First-principles data

We ran DFT (PBEsol) on the monoclinic Al₂InSb₃(010) surface [Cc] (20.0 Å thick) and found that its E_vac − E_CBM is 4.1 eV.
We ran rMS-RPBEl on the orthorhombic ZnHg₂S₃(100) surface [Cmc2₁] (18.1 Å thick) and found that its E_vac − E_CBM is 4.6 eV.
When the orthorhombic AlGa₂N₂P(100) surface [Imm2] (8.5 Å thick) is calculated with DFT (PBEsol), the E_vac − E_CBM is 3.9 eV.
When the orthorhombic SnPtSe(100) surface [Pca2₁] (12.5 Å thick) is calculated with hybrid DFT (HSE06), the E_vac − E_CBM is 4.6 eV.
When the (010) surface of SnTaNbO6 [Cm] (3.8 Å film) is calculated with hybrid DFT (HSE06), the E_vac − E_CBM is 2.9 eV.
When the (010) surface of Ga2Ti2O7 [P21/c] (4.9 Å film) is calculated with DFT (PBEsol), the E_vac − E_CBM is 4.2 eV.
When the monoclinic SnPbS₂(010) surface [C2/m] (8.2 Å thick) is calculated with r2SCAN+SOC (remark: doubtful: the cells may differ in a second way, such as a distortion that only some of them made, so their differences needn't come from the stated change), the E_vac − E_CBM is 3.6 eV.
When the monoclinic CdCs₂AsH(100) surface [P2₁/m] (7.2 Å thick) is calculated with hybrid DFT (HSE06), the E_vac − E_CBM is 0.8 eV.
We ran DFT (r2SCAN) on the monoclinic VHfO₄(001) surface [P2₁/c] (4.9 Å thick) and found that its E_vac − E_CBM is 5.0 eV.
We ran DFT (LDA) on the tetragonal Hg₅S₂Te₃(100) surface [I4̄m2] (8.9 Å thick) (remark: doubtful: the cells may differ in a second way, such as a distortion that only some of them made, so their differences needn't come from the stated change) and found that its E_vac − E_CBM is 4.9 eV.
We ran DFT (PBEsol) on the hexagonal Sc₂CS(112̄0) surface [P6₃/mmc] (6.8 Å thick) and found that its E_vac − E_CBM is 3.2 eV.
When the (11-20) surface of Ti2SnO6 [P-31m] (10.0 Å film) is calculated with HISS+SOC, the E_vac − E_CBM is 4.5 eV.
When the tetragonal Mg₅STe₄(100) surface [I4̄m2] (6.7 Å thick) is calculated with optB86b-vdW (remark: doubtful: the cells may differ in a second way, such as a distortion that only some of them made, so their differences needn't come from the stated change), the E_vac − E_CBM is 3.5 eV.
When the trigonal WAl₂O₆(112̄0) surface [P3̄1m] (9.5 Å thick) is calculated with sX-LDA, the E_vac − E_CBM is 5.2 eV.
When the tetragonal Al₄InPSb₄(100) surface [I4̄] (14.4 Å thick) is calculated with WC, the E_vac − E_CBM is 4.3 eV.
When the tetragonal ZrMgN₂(110) surface [I4₁/amd] (7.9 Å thick) is calculated with DFT (PBEsol), the E_vac − E_CBM is 3.1 eV.
In the lab, La2O3 (P-3m1) shows an electron affinity of 1.9 eV. We ran hybrid DFT (HSE06) on the hexagonal La₂O₃(101̄1) surface (8.9 Å thick) and found that its E_vac − E_CBM is 0.8 eV.
When the orthorhombic CrInO₃(001) surface [Pnma] (5.2 Å thick) is calculated with hybrid DFT (HSE06) (remark: not the ground state), the E_vac − E_CBM is 4.2 eV.
We ran BLYP on the monoclinic AlGaIn₂S₆(110) surface [C2/c] (8.3 Å thick) and found that its E_vac − E_CBM is 3.9 eV.
When the orthorhombic Sn₂Pt₂NbSc(100) surface [Pmn2₁] (8.8 Å thick) is calculated with HSEsol, the E_vac − E_CBM is 4.1 eV.
When the rhombohedral CaBa₄Te₅(112̄0) surface [R3̄m] (4.8 Å thick) is calculated with hybrid DFT (HSE06), the E_vac − E_CBM is 1.8 eV.
We ran DFT (r2SCAN) on the orthorhombic TlLi₂Cl₃(010) surface [Immm] (12.8 Å thick) and found that its E_vac − E_CBM is 2.7 eV.
When a 2D sheet of rhombohedral NiPSe₃ [R3̄] (layer number N = 1) is calculated with r2SCAN+D3(BJ) (remark: not the ground state), the E_vac − E_CBM is 4.7 eV.
We ran SG4 on the (100) surface of In5P2AsSb2 [Imm2] (6.5 Å film) and found that its E_vac − E_CBM is 4.3 eV.